Calculations on a surface Hf atom (bonded to 6 O and H; 1.9 Å below the adsorbate-free surface's top heavy atom) beside intact adsorbed B2H6 on hydroxylated monoclinic HfO2(-111), with 2.3 terminal OH and 2.3 bridging OH per nm² (coverage 0.76 per nm²) with PBEsol ΔSCF on r2SCAN+rVV10 geometries (remark: its lab check passed, but had no case like this; its calibration, in a metal, may not carry over; at best metastable, as a reacted form is lower; less sure for a transition metal in a compound) yield a Hf 4f7/2 core-electron binding energy (CEBE) from the adsorbate-free substrate's vacuum level on a scale anchored to one measured line of 21.14 eV.